Simulation summary

HSE06 on r2SCAN geometries run on a-InGaZnO4, O atom (neighbours Ga at 1.85 Å (which has 4 O), Zn at 2.07 Å (4 O), In at 2.12 Å (4 O), Zn at 2.38 Å (5 O); 2.14 Å from the defect) at an O vacancy (charge +1; the missing O was bonded to 2 In, 1 Ga and 1 Zn; nearest metals In at 2.1 Å, In at 2.2 Å, Ga at 2.4 Å, Zn at 2.5 Å and In at 3.2 Å) (remark: not checked against measurements; a learned potential made the glass; this form is never the stable one in HSE06) finished: isotropic ¹⁷O hyperfine constant a_iso = -67.8 MHz, oxygen-17 principal hyperfine parameter A of smallest magnitude = -54.7 MHz, ¹⁷O hyperfine coupling Ayy (intermediate-magnitude principal value) = -54.9 MHz, largest-magnitude principal component of the oxygen-17 hyperfine interaction = -93.8 MHz
rev-vdW-DF2 run on reaction CH3C(C)C(CH2)CH2* + O* → CH3C(C)C(CH)CH2* + OH* on the Ru(10-15) surface (remark: a much lower path may exist) finished: C-H bond length in the transition state (breaking bond) = 1.38 Å, transition-state H–O distance for the bond being formed = 1.22 Å, magnitude of the imaginary frequency at the transition state in the rigid-slab approximation = 1350 cm^-1, total net Bader charge of the adsorbed species in the TS geometry = -1.63 e, change in forward activation energy on including zero-point energy = -0.19 eV